First-principles data

Formula & Symmetry & System & Functional & Remark & E$_{form}$ [eV] \\
\hline
TaMo2Cu2Al6 & Cm & neutral Ta-on-Mo antisite (next to 8 Al, 3 Cu and 1 Mo), 33-atom cell, from the pure elements & PET-MAD-S 1.6 (machine-learned potential) & - & 0.07 \\
Al4P3As & Pm & neutral Al-on-P antisite (site 1 of 3), 32-atom cell, from the pure elements & DFT (r2SCAN) & - & 4.67 \\
ordered AlAs$_{0.5}$Sb$_{0.5}$ & P$\bar{4}$m2 & neutral antisite aluminum on the arsenic sublattice (Al$_{\mathrm{As}}$), 32-atom supercell, elemental reference states & DFT (PBEsol) & - & 3.00 \\
TaSnS$_4$ & P2/m & neutral antisite tantalum on the tin sublattice (Ta$_{\mathrm{Sn}}$), 24-atom supercell, elemental reference states & PET-MAD-S 1.6 (machine-learned potential) & doubtful: it includes the strain energy of another functional's geometry & -1.84 \\